Calculated properties

r2SCAN meta-GGA gives a Ga atom (bonded to 4 O; 3.18 Å from the defect) at interstitial H (charge +1; as a hydroxyl; nearest metals Ga at 2.3 Å, Zn at 2.4 Å, Ga at 2.5 Å, Zn at 2.7 Å and Ga at 2.9 Å) in amorphous In-Ga-Zn-O (In:Ga:Zn = 1:2:1) (remark: not checked against measurements; a learned potential made the glass; without the cell's charged background, about 0.2 eV higher per unit of positive charge; with the core hole its sign may differ) a ΔE$_B$(Ga 1s, initial state) with respect to the pristine-film Ga average of -0.04 eV and a Ga 1s binding energy shift in the initial-state approximation, relative to the same atom without the defect of 0.23 eV.
r2SCAN meta-GGA predicts that a Ga atom (bonded to 3 O; to 4 O without the defect; 2.47 Å from the defect) at an O vacancy (charge +2; the missing O was bonded to 1 Ga and 2 Zn; nearest metals Ga at 2.5 Å, Zn at 2.8 Å, Zn at 2.9 Å, In at 3.0 Å and Ga at 3.7 Å) in low-density amorphous structure of InGaZnO$_4$ at 4.75 grams per cubic centimetre (remark: not checked against measurements; a learned potential made the glass; without the cell's charged background, about 0.2 eV higher per unit of positive charge; with the core hole its sign may differ) has a ΔE$_B$(Ga 1s, initial state) with respect to the pristine-film Ga average of 1.49 eV and a Ga 1s binding energy shift in the initial-state approximation, relative to the same atom without the defect of 1.10 eV.
r2SCAN meta-GGA gives a Ga atom (bonded to 4 O; 2.94 Å from the defect) at an O vacancy holding one H (charge -1; as H on metal; the missing O was bonded to 4 Ga; nearest metals Ga at 1.7 Å, Ga at 2.0 Å, Ga at 2.2 Å, Ga at 2.2 Å and Ga at 3.3 Å) in non-crystalline In-Ga oxide of metal composition In:Ga = 1:2 (remark: not checked against measurements; a learned potential made the glass; it may ionize in a larger cell; metals trap two of the electrons, and in HSE06 such forms are almost never as stable as charge +1; without the cell's charged background, about 0.2 eV higher per unit of positive charge; with the core hole its sign may differ) a ΔE$_B$(Ga 1s, initial state) with respect to the pristine-film Ga average of 0.36 eV and a Ga 1s binding energy shift in the initial-state approximation, relative to the same atom without the defect of 0.20 eV.
r2SCAN meta-GGA gives a Ga atom (bonded to 5 O; 3.75 Å from the defect) at interstitial H (charge -1; as H on metal; nearest metals Ga at 1.6 Å, Ga at 2.1 Å, Ga at 2.8 Å, Ga at 2.8 Å and Ga at 3.5 Å) in amorphous Ga$_2$O$_3$ (remark: not checked against measurements; a learned potential made the glass; usually not the lowest form at this charge; without the cell's charged background, about 0.2 eV higher per unit of positive charge; with the core hole its sign may differ) a ΔE$_B$(Ga 1s, initial state) with respect to the pristine-film Ga average of -0.52 eV and a Ga 1s binding energy shift in the initial-state approximation, relative to the same atom without the defect of -0.29 eV.
r2SCAN meta-GGA gives a Ga atom (bonded to 5 O; 1.90 Å from the defect) at an O vacancy (charge +2; the missing O was bonded to 2 Ga and 1 Zn; nearest metals Ga at 1.9 Å, Ga at 2.0 Å, Zn at 2.2 Å, Zn at 3.1 Å and Ga at 3.2 Å) in non-crystalline Ga-Zn oxide of metal composition Ga:Zn = 1:1 (remark: not checked against measurements; a learned potential made the glass; without the cell's charged background, about 0.2 eV higher per unit of positive charge; with the core hole its sign may differ) a ΔE$_B$(Ga 1s, initial state) with respect to the pristine-film Ga average of 0.23 eV and a Ga 1s binding energy shift in the initial-state approximation, relative to the same atom without the defect of 0.35 eV.
r2SCAN meta-GGA predicts that a Ga atom (bonded to 4 O; to 5 O without the defect; 3.45 Å from the defect) at interstitial H (charge -1; as a hydroxyl; nearest metals Ga at 2.4 Å, Zn at 2.6 Å, Zn at 2.8 Å, In at 2.9 Å and Ga at 3.0 Å) in amorphous In-Ga-Zn-O (In:Ga:Zn = 4:2:3) (remark: not checked against measurements; a learned potential made the glass; metals trap two of the electrons, and in HSE06 such forms are almost never as stable as charge +1; without the cell's charged background, about 0.2 eV higher per unit of positive charge; with the core hole its sign may differ) has a ΔE$_B$(Ga 1s, initial state) with respect to the pristine-film Ga average of 0.06 eV and a Ga 1s binding energy shift in the initial-state approximation, relative to the same atom without the defect of 0.06 eV.
r2SCAN meta-GGA gives a Ga atom (bonded to 4 O; 2.46 Å from the defect) at an O vacancy (charge +2; the missing O was bonded to 2 In and 1 Ga; nearest metals In at 2.2 Å, Ga at 2.5 Å, In at 2.5 Å, Zn at 3.4 Å and In at 3.9 Å) in amorphous In-Ga-Zn-O (In:Ga:Zn = 1:1:2) (remark: not checked against measurements; a learned potential made the glass; includes a lasting rearrangement of the glass; without the cell's charged background, about 0.2 eV higher per unit of positive charge; with the core hole its sign may differ) a ΔE$_B$(Ga 1s, initial state) with respect to the pristine-film Ga average of 0.30 eV and a Ga 1s binding energy shift in the initial-state approximation, relative to the same atom without the defect of 0.13 eV.
r2SCAN meta-GGA predicts that a Ga atom (bonded to 4 O; 3.64 Å from the defect) at interstitial H (charge -1; as a hydroxyl; nearest metals Zn at 2.4 Å, In at 2.7 Å, Ga at 2.7 Å, Zn at 2.7 Å and In at 2.8 Å) in amorphous In-Ga-Zn-O (In:Ga:Zn = 1:3:2) (remark: not checked against measurements; a learned potential made the glass; metals trap two of the electrons, and in HSE06 such forms are almost never as stable as charge +1; includes a lasting rearrangement of the glass; without the cell's charged background, about 0.2 eV higher per unit of positive charge; with the core hole its sign may differ) has a ΔE$_B$(Ga 1s, initial state) with respect to the pristine-film Ga average of -0.30 eV and a Ga 1s binding energy shift in the initial-state approximation, relative to the same atom without the defect of -0.21 eV.
r2SCAN meta-GGA predicts that a Ga atom (bonded to 4 O; to 5 O without the defect; 2.18 Å from the defect) at an O vacancy holding one H (charge +1; as H on metal; the missing O was bonded to 3 In and 1 Ga; nearest metals In at 2.1 Å, Ga at 2.2 Å, In at 2.3 Å, In at 2.7 Å and Zn at 3.0 Å) in amorphous In-Ga-Zn-O (In:Ga:Zn = 4:1:1) (remark: not checked against measurements; a learned potential made the glass; without the cell's charged background, about 0.2 eV higher per unit of positive charge; with the core hole its sign may differ) has a ΔE$_B$(Ga 1s, initial state) with respect to the pristine-film Ga average of 0.42 eV and a Ga 1s binding energy shift in the initial-state approximation, relative to the same atom without the defect of 0.43 eV.
r2SCAN meta-GGA gives a Ga atom (with a share of the trapped electrons; neighbours O at 1.86, 1.91 and 1.93 Å; nearest metal Ga at 2.43 Å; 2.97 Å from the defect) at interstitial H (charge -1; as a hydroxyl; nearest metals Ga at 2.4 Å, In at 2.6 Å, Ga at 2.9 Å, Ga at 3.0 Å and Ga at 3.1 Å) in amorphous In-Ga oxide (In:Ga = 1:1) (remark: not checked against measurements; a learned potential made the glass; metals trap two of the electrons, and in HSE06 such forms are almost never as stable as charge +1; includes a lasting rearrangement of the glass; without the cell's charged background, about 0.2 eV higher per unit of positive charge; with the core hole its sign may differ) a ΔE$_B$(Ga 1s, initial state) with respect to the pristine-film Ga average of 0.06 eV and a Ga 1s binding energy shift in the initial-state approximation, relative to the same atom without the defect of 0.09 eV.
r2SCAN meta-GGA gives a Ga atom (bonded to 4 O; 2.67 Å from the defect) at an O vacancy (charge +2; the missing O was bonded to 1 In, 1 Ga and 1 Zn; nearest metals Zn at 2.4 Å, Ga at 2.7 Å, In at 2.8 Å, Zn at 3.2 Å and Zn at 3.3 Å) in amorphous In-Ga-Zn-O (In:Ga:Zn = 5:1:6) (remark: not checked against measurements; a learned potential made the glass; without the cell's charged background, about 0.2 eV higher per unit of positive charge; with the core hole its sign may differ) a ΔE$_B$(Ga 1s, initial state) with respect to the pristine-film Ga average of -0.08 eV and a Ga 1s binding energy shift in the initial-state approximation, relative to the same atom without the defect of 0.04 eV.
r2SCAN meta-GGA gives a Ga atom (bonded to 5 O; 3.67 Å from the defect) at an O vacancy holding two H (charge 0; as two H on metals; the missing O was bonded to 1 In, 1 Ga and 2 Zn; nearest metals Ga at 1.8 Å, Zn at 1.8 Å, Zn at 2.5 Å, In at 2.9 Å and Zn at 3.5 Å) in amorphous In-Ga-Zn-O (In:Ga:Zn = 1:3:6) (remark: not checked against measurements; a learned potential made the glass; includes a lasting rearrangement of the glass; with the core hole its sign may differ) a ΔE$_B$(Ga 1s, initial state) with respect to the pristine-film Ga average of 0.20 eV and a Ga 1s binding energy shift in the initial-state approximation, relative to the same atom without the defect of -0.31 eV.